formula  space group  system  functional  remark  result
α-quartz silica  P3<sub>2</sub>21  nearest-neighbor v<sub>O</sub>–v<sub>O</sub> pair, net charge 0 e  DFT (r2SCAN)  such values missed their lab check; the frozen core may make Si's shifts 10 to 20% too large  initial-state Si 2p core-level shift ΔE<sub>B</sub> with respect to the perfect crystal for the atom at 1.9 Å from the defect centre -0.18 eV; initial-state Si 2p core-level shift ΔE<sub>B</sub> with respect to the perfect crystal for the atom at 2.0 Å from the defect centre -0.15 eV; initial-state Si 2p core-level shift ΔE<sub>B</sub> with respect to the perfect crystal for the atom at 2.1 Å from the defect centre -0.23 eV; initial-state Si 2p core-level shift ΔE<sub>B</sub> with respect to the perfect crystal for the atom at 2.9 Å from the defect centre -0.19 eV; initial-state Si 2p core-level shift ΔE<sub>B</sub> with respect to the perfect crystal for the atom at 3.7 Å from the defect centre 0.12 eV; initial-state Si 2p core-level shift ΔE<sub>B</sub> with respect to the perfect crystal for the atom at 4.7 Å from the defect centre 0.14 eV
bilayer of α-In2Se3-type Ga2Se3 (fourfold side up) on α-In2Se3-type Ga2Se3 (fourfold side down) midway between AbBcA BaCcB and AbBcA CbAaC stacking  -  stacking order: bottom → top, anions: uppercase  DFT (LDA)  not checked against measurements  total energy relative to the AbBcA BaCcB stacking 18.79 meV per unit cell; vertical distance between the nearest atomic planes of adjacent layers 3.126 Å
beryllium- and fluorine-doped TiO<sub>2</sub> anatase (1 Be in place of titanium and 2 F in place of oxygen in 8 formula units)  -  most stable configuration found, fully relaxed cell, P1 symmetry, ideal anatase axes with a ≤ b  DFT (LDA)  the same calculation in PBEsol on the r2SCAN+rVV10 structure missed its lab check  high-frequency dielectric constant along a 6.10; ε<sub>∞</sub> (E ∥ b) 5.60; ε<sub>∞</sub> along c 5.47
gaseous YI3⁺  -  doublet, cation of: yttrium triiodide  ωB97X-D3(BJ)  -  zero-point vibrational energy 0.053 eV
initially clean Ir(111) after adsorption of 1.3 Cl atoms per nm²  -  removal of one surface atom as Ir(g), cell area 0.76 nm²  r2SCAN+rVV10  not checked against measurements; an upper bound  energy of removal at the most favourable site found, using surface ligands where any are needed 8.91 eV
reaction cyclo[CH(SiI)CHCHCHCH]* → cyclo[CH(Si)CHCHCHCH]* + I* on Si-terminated hexagonal MoSi2(10-11)  -  -  optB88-vdW//rev-vdW-DF2  not checked against measurements; the surface itself rearranges  reaction energy E<sub>rxn</sub>, non-interacting separate adsorbates -0.48 eV
interstitial H in non-crystalline In-Zn oxide of metal ratio In:Zn = 1:2  -  156-atom cell, configuration 4  DD-PBE0  a learned potential made the glass; not checked against measurements  (+1/-1) CTL below the CBM (minimum-energy site for each charge, hydridic H only at -1) -0.83 eV; trap depth below E<sub>C</sub> of the (+1/-1) level, with the energetically preferred site taken for each charge -0.53 eV
zinc-blende boron nitride  -  Fe<sub>i</sub> defect  DFT (r2SCAN)  a lower state may be missing  no. of unpaired e⁻ (charge +2) 0.0; no. of unpaired e⁻ (charge +1) 1; no. of unpaired e⁻ (charge 0) 2; no. of unpaired e⁻ (charge -1) 1; local magnetic moment on the Fe atom in charge state +1, within its PAW sphere 0.84 μB; local magnetic moment on the Fe atom in charge state 0, within its PAW sphere 1.73 μB
addition MoO<sub>2</sub>Cl<sub>2</sub>(g) + BCl<sub>3</sub>(g) → MoO(BCl<sub>2</sub>O)Cl<sub>3</sub>(g)  -  -  transition-state theory with Eckart tunneling on PW6B95-D3(BJ)//ωB97X-D3(BJ)  not checked against measurements; part of the path wasn't followed, so the barrier may be higher; may be far slower at low pressure  log₁₀ of the rate coefficient in cm³ molecule⁻¹ s⁻¹ at 100 °C in the high-pressure limit -15.8; log₁₀ of the rate coefficient in cm³ molecule⁻¹ s⁻¹ at 200 °C in the high-pressure limit -15.7; log₁₀ of the rate coefficient in cm³ molecule⁻¹ s⁻¹ at 300 °C in the high-pressure limit -15.6; log₁₀ of the rate coefficient in cm³ molecule⁻¹ s⁻¹ at 400 °C in the high-pressure limit -15.5
pristine Cu(111)  -  reaction benzaldehyde → C7H5O* + H* (by C-H scission), supercell area of 0.88 nm²  r2SCAN+rVV10  -  C–H separation at the saddle point for the bond that breaks 1.62 Å; lower bound on the magnitude of the imaginary vibrational frequency at the transition state 835 1/cm; ZPE correction to the transition-state energy, relative to the separated reactants -0.20 eV
alpha-alumina  R-3c  nearest-neighbor H<sub>i</sub>–H<sub>i</sub> pair, charge +1, spin 1/2, about C1 symmetry, nucleus: O with 4 Al at 1.87 to 2.01 Å and 1 H at 1.94 Å, 1.94 Å from the atom with the most spin  r2SCAN on HSE06 geometries  this charge is never the stable one; in a test radical the isotropic part was over 25% off the all-electron value  ¹⁷O hyperfine coupling (A<sub>xx</sub> + A<sub>yy</sub> + A<sub>zz</sub>)/3 -34.9 MHz; axial component of the ¹⁷O hyperfine tensor, (A∥ − A<sub>iso</sub>)/2 -10.6 MHz
an isolated pair of neutral Mo and Xe atoms  -  lowest electronic state found, spin-unrestricted  scalar-relativistic r2SCAN  -  ⟨S^2⟩ at 1.4 Å separation 2.01; ⟨S^2⟩ at 1.5 Å separation 6.02; ⟨S^2⟩ at 1.6 Å separation 6.02; ⟨S^2⟩ at 1.8 Å separation 6.03; ⟨S^2⟩ at 2 Å separation 6.03; ⟨S^2⟩ at 2.2 Å separation 12.01